Simulation summary

With DFT (PBEsol), we obtain for the band of the bend of NH bonded to three Al (2 modes per cell) at the reacting site after the step N-H* + Hf(NEtMe)4 → N-Hf(NEtMe)3* + HNEtMe on AlN(10-10) with all Al on-top sites singly occupied by NH<sub>2</sub> and all N on-top sites by H (0.9 nm² supercell) (remark: not checked against measurements; the product may have lower forms; rough, from few k-points) an infrared intensity (per cell, summed over both in-plane directions) of 460 km/mol. Calculations on aqueous-phase HCl attack cleaving the Hf–N linkage of the Hf(OH)<sub>3</sub>-NH<sub>2</sub> cluster representing an oxidized hafnium nitride surface (via initial addition of the incoming ligand to the metal, 1 M etchant as a preformed complex, 3 added explicit waters) with ωB97M-V/SMD//B3LYP-D4 (remark: this method missed its lab check; the metal has fewer neighbors than in many solids, so may react far more easily than its film; the metal may hold too few waters; ωB97M-V's barriers on metals are below measured ones) yield a Gibbs energy barrier at 25 °C (largest rise from the reactants or any minimum reached first) of 64.5 kJ/mol and a log10 of the Eyring rate per bond in s⁻¹ (25 °C, 1 mol/L of preassociated etchant) of 1.5. Calculations on a defect pair of a Ti substitutional on Si and the H interstitial (Ti<sub>Si</sub>–H<sub>i</sub>) in beta-Si<sub>3</sub>N<sub>4</sub> (charge 0, spin 1/2, about Cs symmetry, nucleus: Si with 4 N at 1.69 to 1.76 Å, 2.96 Å from the atom with the most spin, mean of 2 alike) with DD-PBE0 on HSE06 geometries yield a net spin on the atom (in its Voronoi cell) of 0.009 electrons. With transition-state theory on HSE06-D3(BJ)//r2SCAN+rVV10, we obtain for the reaction SiH2Cl2(g) → SiH2Cl* + Cl* (dissociative adsorption) at the two atoms of one dimer (bare Si and bare Si) on otherwise Br-passivated Si(001)-2×1 surface (surface cell area 2.36 nm²) (remark: r2SCAN+rVV10 missed its lab check on barriers) a log10 of the rate of crossing the barrier in s⁻¹ (from the gas at 1 Torr, per free site, 800 °C) of 4.2, a log10 of the rate of crossing the barrier in s⁻¹ (from the gas at 1 Torr, per free site, 1000 °C) of 3.8, a log10 of the rate constant of crossing the barrier in s⁻¹ (from the adsorbed state, 400 °C) of 11.3, a log10 of the rate constant of crossing the barrier in s⁻¹ (from the adsorbed state, 600 °C) of 11.5, a log10 of the rate constant of crossing the barrier in s⁻¹ (from the adsorbed state, 800 °C) of 11.7 and a log10 of the rate constant of crossing the barrier in s⁻¹ (from the adsorbed state, 1000 °C) of 11.8. With HSE06 on r2SCAN geometries, we obtain for an O atom (neighbours Zn at 2.00 Å (which has 4 O), Zn at 2.01 Å (4 O), In at 2.14 Å (5 O), In at 2.21 Å (4 O); 2.61 Å from the defect) at an O vacancy (charge +1; the missing O was bonded to 2 In and 2 Zn; nearest metals In at 2.0 Å, Zn at 2.1 Å, In at 2.5 Å, Zn at 2.6 Å and Zn at 3.4 Å) in amorphous In-Zn oxide (In:Zn = 1:5) (remark: not checked against measurements; a learned potential made the glass; it may ionize in a larger cell; this form is never the stable one in HSE06) an isotropic ¹⁷O hyperfine coupling of -73.3 MHz, a principal ¹⁷O hyperfine value (smallest in size) of -61.9 MHz, a principal ¹⁷O hyperfine value (middle in size) of -62.0 MHz and a principal ¹⁷O hyperfine value (largest in size) of -95.9 MHz. With RPBE//r2SCAN+rVV10, we obtain for the reaction BH3(g) → BH2* + H* (dissociative adsorption) at the two atoms of one dimer (bare Ge and bare Ge) on otherwise Cl-passivated Ge(001)-2×1 surface (surface cell area 2.56 nm²) (remark: r2SCAN+rVV10 missed its lab check on barriers) an activation barrier (from the adsorbed state) of 0.18 eV and a transition-state energy (relative to the separated reactants) of -0.60 eV. With r2SCAN+rVV10, we obtain for the etch step *GaCl2 + *N + HF(g) + HF(g) → *GaCl2-F + *N-H + HF(g) (HF splitting its H-F bond over GaCl2 and N, with a second HF as the proton's relay) on GaN(0001), with three Cl for every four top Ga atoms (1.05 nm² cell) (remark: not checked against measurements; the polar slab has an unscreened field) a co-adsorption energy of both molecules before reaction (negative if bound) of -1.21 eV. With binary-encounter-Bethe (BEB) theory on Hartree-Fock orbitals with an ωB97M-V threshold, we obtain for gaseous PH2(iPr) (name: isopropylphosphine) (remark: not checked against measurements) an electron-impact ionization rate coefficient (Maxwellian electrons, kT = 2 eV) of 3.3e-16 m³/s, an electron-impact ionization rate coefficient (Maxwellian electrons, kT = 3 eV) of 2.6e-15 m³/s, an electron-impact ionization rate coefficient (Maxwellian electrons, kT = 5 eV) of 1.7e-14 m³/s and an electron-impact ionization rate coefficient (Maxwellian electrons, kT = 10 eV) of 8.7e-14 m³/s. Calculations on the gas-phase ion-pair formation e⁻ + CoCp(N2) → Co(N2)⁺ + Cp⁻ + e⁻ with B2GP-PLYP-D3(BJ)//ωB97X-D3(BJ) (remark: not checked against measurements) yield a thermochemical threshold energy at 0 K of 8.67 eV. With one-shot HSE06 on r2SCAN+rVV10 orbitals and geometries, we obtain for a free-standing (112) slab of tetragonal (P42/nmc) ZrO<sub>2</sub> with 8 cation layers (hkl for a 3.6 × 3.6 × 5.2 Å cell, ε<sub>biax</sub> = -1.5%, bare) (remark: not checked against measurements; the k-mesh can miss a band edge) an electron affinity (from the bulk band edge, mean of both faces) of 2.02 eV. With B2GP-PLYP-D3(BJ)//ωB97X-D3(BJ), we obtain for the gas-phase DEA channel Se(NCO)<sub>2</sub> + e⁻ → Se(NCO) + NCO⁻ (remark: not checked against measurements) a thermochemical threshold energy at 0 K of -1.05 eV. Calculations on bis(cyclopentadienyl)dihydridomolybdenum adsorbed on a full inhibitor layer of (dimethylamino)trimethylsilane (bound by SiMe3(NMe2) + H* → SiC3H9* + C2H7N; 2.8 per nm²) on amorphous SiO2 with 4.1 OH per nm² (1.45 nm² cell) with transition-state theory on r2SCAN+rVV10 (remark: not checked against measurements; one patch of a glass that a learned potential made; the slab has a lower form; with estimated vibrations) yield a Arrhenius activation energy of molecular desorption (250 °C) of 0.48 eV, a log10 of the prefactor of molecular desorption in s⁻¹ (250 °C) of 17.0, a log10 of the rate constant of molecular desorption in s⁻¹ (150 °C) of 11.3 and a log10 of the rate constant of molecular desorption in s⁻¹ (250 °C) of 12.4.